With r2SCAN+rVV10, we obtain for the (111) surface of Pt3Hg in Pm-3m (11.6 Å film) a work function of 5.29 eV.